DFT results

| Crystal | Symmetry | Case | Method | Remark | Substitution energy [eV] |
|---|---|---|---|---|---|
| BaAu | Pnma | Zn substituting for Au, 1 of 16 replaced | r2SCAN+SOC | doubtful: it includes the strain energy of another functional's geometry | 1.18 |
| Cd$_3$HgZn$_2$Te$_6$ | Pm | Cl substituting for Te (next to 1 Cd and 3 Zn), 1 of 12 replaced | MACE-MPA-0 (machine-learned potential) | - | -0.06 |
| Ba$_3$Pt$_7$B$_2$ | C2/m | Ga substituting for B, 1 of 6 replaced | vdW-DF2 | doubtful: it includes the strain energy of another functional's geometry | 0.03 |
| SnGeSi4 | P3m1 | Ga substituting for Ge (next to 1 Ge and 3 Si), 1 in 6 | PET-OMAD-S (machine-learned potential) | - | -0.04 |
| WMo9Ge6 | C2 | V substituting for Mo (6-fold site), 1 in 18 | r²SCAN | - | -0.86 |
| pyrite iridium(IV) oxide | - | As substituting for O, 1 of 16 replaced | HSE | - | 2.83 |
| BaHfN$_2$ | P4/nmm | Ta substituting for Hf, 1 of 8 replaced | r2SCAN+rVV10 | - | 1.50 |
| Y$_2$AgCu$_4$Ga$_3$ | C222 | Si substituting for Ga (4-fold site), 1 of 9 replaced | r²SCAN | - | 0.01 |